DFT results

Calculations on B substituting for C (next to 4 Si) in GeSi2C2Sn (Pmm2) (1 in 8) with DFT-r2SCAN yield a substitution energy of 0.4 eV.

Calculations on Cu at the Pd position in MgHfPd2 (P6_3/mmc, hexagonal) (1 out of 16) with SCAN+rVV10 (remark: doubtful: it includes the strain energy of another functional's geometry) yield a substitution energy of 1.1 eV.

Calculations on Nb at the Hf position (site 2 of 3) in Hf3Ti3C2N4 (P3m1, trigonal) (1 out of 12) with TM (remark: doubtful: it includes the strain energy of another functional's geometry) yield a substitution energy of 1.3 eV.

With HSE06+D3(BJ), we obtain for As at the Se position (site 2 of 2) in W2SSe2Te (P3m1, trigonal) (1 out of 8) (remark: doubtful: it includes the strain energy of another functional's geometry) a substitution energy of 1.5 eV.

Calculations on Li at the Pt position in MnP-type PtSi (1 out of 16) with SOGGA (remark: doubtful: it includes the strain energy of another functional's geometry) yield a substitution energy of 1.1 eV.

With vdW-DF-cx, we obtain for Co at the Fe position in NaLa2FeO6 (R-3, rhombohedral) (1 out of 4) (remark: doubtful: it includes the strain energy of another functional's geometry) a substitution energy of 1.9 eV.

Calculations on Fe at the Pt position in niggliite (PtSn) (1 out of 16) with DFT-HSE06 yield a substitution energy of 1.7 eV.

With DFT-PBEsol, we obtain for In at the Zn position (site 5 of 7) in CdZn7Te8 (P3m1, trigonal) (1 out of 21) a substitution energy of 1.2 eV.

With SevenNet-0 (machine-learned potential), we obtain for Zn substituting for Cr in C11b Cr2Al (I4/mmm) (1 in 18) a substitution energy of 0.6 eV.

With MS1, we obtain for Ti substituting for Y in KYIn2Cl6 (R3) (1 in 4) (remark: doubtful: it includes the strain energy of another functional's geometry) a substitution energy of 3.3 eV.

With DFT-PBEsol, we obtain for Ta at the Mg position in MgB4 (Pnma, orthorhombic) (1 out of 8) a substitution energy of 2.4 eV.

With MACE-MPA-0+D3(BJ) (machine-learned potential), we obtain for Sb at the S position (site 1 of 3) in Cd2Zn4S3Se3 (P3m1, trigonal) (1 out of 12) a substitution energy of 2.1 eV.

With PET-OMat-S (machine-learned potential), we obtain for Fe at the Cu position in LaYAgCu (P4mm, tetragonal) (1 out of 8) a substitution energy of 0.7 eV.

With PET-MAD-S 1.6 (machine-learned potential), we obtain for W at the Ta position in Ta2CoAl3 (R-3m, rhombohedral) (1 out of 8) a substitution energy of 0.5 eV.

With DFT-r2SCAN, we obtain for Sc at the Ti position (site 2 of 2) in La4Ti3O12 (R-3, rhombohedral) (1 out of 6) a substitution energy of 2.2 eV.

Calculations on Br at the O position (4-fold site) in YVO3 (Pnma, orthorhombic) (1 out of 24) with DFT-r2SCAN yield a substitution energy of 6.0 eV.

Calculations on Te at the Se position (next to 3 Pt) in HfPtS2Se2 (P3m1, trigonal) (1 out of 8) with HSE06+D3(BJ) yield a substitution energy of 0.2 eV.

With DFT-HSE06, we obtain for S at the O position (site 3 of 3) in Y3BiO3 (P-1, triclinic) (1 out of 12) (remark: doubtful: it includes the strain energy of another functional's geometry) a substitution energy of 2.8 eV.

With rVV10, we obtain for Nb substituting for Mn in MnTe2 (Cmcm) (1 in 8) a substitution energy of -0.3 eV.

Calculations on Zr substituting for Hf (15-fold site) in Hf2TiPd4As4 (P1) (1 in 6) with SevenNet-0 (machine-learned potential) yield a substitution energy of -0.2 eV.

With DFT-r2SCAN, we obtain for Sn at the Ga position in GaAl2P3 (P31m, trigonal) (1 out of 6) a substitution energy of 2.0 eV.

Calculations on B at the N position in Ti4InBiN2 (P-6m2, hexagonal) (1 out of 8) with DFT-r2SCAN yield a substitution energy of 2.0 eV.

Calculations on Fe substituting for Cu in Zr3NiCu2Al3 (P31m) (1 in 6) with DFT-r2SCAN yield a substitution energy of 0.7 eV.

With DFT-PBEsol, we obtain for In substituting for Ge (next to 1 Ni, 3 Ru and 5 Ti) in Ti2RuNiGe2 (Pmn21) (1 in 8) a substitution energy of 2.3 eV.

Calculations on Au at the Cu position in 2H-YCuO2 (P6_3/mmc, hexagonal) (1 out of 8) with DFT-r2SCAN yield a substitution energy of 0.7 eV.

With r2SCAN+SOC, we obtain for Au at the Rh position (site 1 of 3) in Zr3MoRh2 (P-3m1, trigonal) (1 out of 12) a substitution energy of 0.8 eV.

With DFT-r2SCAN, we obtain for Sc substituting for Hf in CaHf2Ir2 (I4/mmm) (1 in 10) a substitution energy of 0.0 eV.

With SOGGA, we obtain for Zn at the Al position (site 2 of 3) in ScGa3Al3N7 (Cm, monoclinic) (1 out of 9) (remark: doubtful: it includes the strain energy of another functional's geometry) a substitution energy of 4.3 eV.

With vdW-DF2, we obtain for Cd at the Hg position in CuHgF5 (C2/m, monoclinic) (1 out of 4) (remark: doubtful: it includes the strain energy of another functional's geometry) a substitution energy of -2.6 eV.

Calculations on S at the C position (6-fold site) in Al6C3N2 (R-3m, rhombohedral) (1 out of 12) with mBEEF (remark: doubtful: it includes the strain energy of another functional's geometry) yield a substitution energy of 1.9 eV.

Calculations on Sr substituting for Na in NaO3Cl (P213) (1 in 8) with DFT-HSE06 (remark: doubtful: it includes the strain energy of another functional's geometry) yield a substitution energy of 1.2 eV.

Calculations on Y at the Bi position in anti-ThCr2Si2-type La2BiO2 (1 out of 5) with DFT-r2SCAN yield a substitution energy of 2.0 eV.